Formula  Space group  Theory  Remark  Zone-centre longitudinal optic mode frequency [cm^-1]
pyrophanite (MnTiO3)  R-3  DFT (PBEsol)  the highest of several in any direction  653